Computed values

With PBEsol on HSE06 geometries, we obtain for the F_i-O_i complex in 4H-silicon carbide (4H polytype, charge 0, spin 1/2, about Cs symmetry, nucleus: C with 1 O at 1.40 Å and 3 Si at 1.84 to 2.22 Å, with the most spin) (remark: this charge is never the stable one) an isotropic ¹³C hyperfine coupling a of 84.7 MHz, an axial ¹³C hyperfine coupling b (A∥ = a + 2b) of 57.0 MHz and a net spin on the atom (in its Voronoi cell) of 0.546 electrons.